Calculated properties

- MoReS2Te2 in Imm2, As substituting for Te (next to 2 Mo and 1 Re), 1 in 8: GGA-PBE density of states within about 0.4 eV of the Fermi level 0.366 states/eV per atom
- trigonal TiMoS2Se2 in P3m1, No. 156: r2SCAN+D3(BJ) density of states within about 0.4 eV of the Fermi level 0.264 states/eV per atom